First-principles data

the gas-phase ion-pair formation e⁻ + RuMeF → RuF⁺ + CH3⁻ + e⁻ was studied in PBE0-D3(BJ)//ωB97X-D3(BJ) (remark: not checked against measurements), where its E$_{th}$ (thermochemical, 0 K) equals 10.81 eV.